Simulation summary

| Formula | Space group | Case | Method | Remark | Result | measured |
|---|---|---|---|---|---|---|
| ScFeCl6 | R3 | sheet, 2 layers | LDA | - | electron affinity 6.78 eV | - |
| Li3AgCl3Br | I4mm | (100) surface, 10.3 Å film | HSE06@PBE | - | calculated band gap 4.18 eV | - |
| hexagonal MoP | - | (11-20)-oriented surface, 9.6-Å-thick slab | r²SCAN | doubtful: it includes the strain energy of another functional's geometry | surface energy 2.57 J/m2 | - |
| W6Mo | C2/m | neutral vacancy on the W sublattice (VW) (next to 2 Mo and 6 W), W-rich limit, 28-atom supercell | PET-MAD-S 1.6 (machine-learned potential) | - | formation energy 3.24 eV | - |
| CsCl-type ZrRu | - | Zr-site Mn (MnZr), on 1 of 16 sublattice sites | PBE | - | substitution energy 1.42 eV | - |
| GdTh2Fe9 | R3m | - | PBEsol | - | net magnetic moment 1.96 μB/atom | - |
| rokühnite (H4FeO2Cl2) | - | (110)-oriented surface, 5.8-Å-thick slab | PBE | - | net magnetic moment 0.44 μB/atom | - |
| MgZnO2 | P3m1 | Al substituting for Zn, 25% Al | r²SCAN | - | lattice constant a 3.266 Å; lattice constant c 5.127 Å; mean distance from the doped site to its 4 nearest neighbours 1.799 Å | - |
| NbWSe4 | P-6m2 | neutral Se-on-W antisite, under -2.4% of biaxial strain in the (0001) plane, 24-atom cell, from the pure elements | r2SCAN+rVV10 | - | formation energy 5.28 eV | - |
| Hg4CdSeTe4 | R3m | (11-20) surface, 6.8 Å film | PET-OMAD-S (machine-learned potential) | - | surface energy 0.19 J/m2 | - |
| RuNiSi | P-62m | - | PET-OMat-S (machine-learned potential) | - | bulk modulus 210 GPa | - |
| ordered MoS0.25Se0.25Te1.5 | - | neutral vacancy on the Mo sublattice (VMo) (next to 2 Mo, 1 S and 5 Te) in a sheet, 24-atom simulation cell | r²SCAN | - | work function 4.93 eV | - |
| Al4PAsSb2 | P1 | neutral P vacancy, 32-atom cell, from the pure elements | PBEsol | - | formation energy 3.42 eV | - |
| TiTaSi4 | Amm2 | (010)-oriented surface, 7.1-Å-thick slab | PBEsol | - | work function 4.70 eV | - |
| YSc2Al3N6 | P2/m | - | PBEsol | doubtful: the cell and its end members may not have kept one structure | energy of mixing from YSc5N6 and YAl5N6 in the P2/m structure 151.1 meV/atom | - |
| AuSb2GaTe5 | P3m1 | neutral Au vacancy, 36-atom cell | r2SCAN+rVV10 | - | density of states within about 0.4 eV of the Fermi level 0.389 states/eV per atom | - |
| AlTaO4 | I41md | (110) surface, 6.9 Å film | HSE06@PBE | - | calculated band gap 5.35 eV | - |
| Na3In2CoO6 | C2/m | (010)-oriented surface, 4.7-Å-thick slab | r²SCAN | - | mean distance to the nearest neighbour 2.069 Å; distance between the film's outermost nuclei 3.123 Å; shortest distance between two atoms 1.976 Å | - |
| ZrSe2 | - | sheet | HSE06 | - | calculated band gap 1.05 eV | - |
| clausthalite (PbSe) | - | - | AM05 | - | bulk modulus 50 GPa | bulk modulus = 54.1 GPa (298 K) |
| SnSi2Ge3 | P3m1 | (11-20) surface, 4.0 Å film, hydrogen-capped | r²SCAN | - | ionization energy 5.13 eV | - |
| SrCd2As2 | P-3m1 | (0001) surface, 14.7 Å film | PBE | - | electron affinity 4.07 eV | - |
| B20 NiSi | P213 | Ni-site Pt (PtNi), on 1 of 16 sublattice sites | PBEsol | - | density of states within about 0.4 eV of the Fermi level 0.372 states/eV per atom | - |
| Ta2WMo2 | C2/m | - | PBEsol | - | formation energy -0.10 eV/atom | - |